First-principles data

When the 24 In atoms in amorphous InGaZnO₄ cooled from the melt at 270 K/ps (quenched structure 3, no defects) is calculated with HSE06 on r2SCAN geometries (remark: such values missed their lab check, which had only other elements; a learned potential made the glass), the mean absolute C_Q(¹¹⁵In) (all sites) is 234 MHz, the site-averaged magnitude of the ¹¹⁵In NMR quadrupolar coupling C_Q (12 sites with 5 O in the first coordination shell) is 262 MHz and the site-averaged magnitude of the ¹¹⁵In NMR quadrupolar coupling C_Q (12 sites with 6 O in the first coordination shell) is 206 MHz.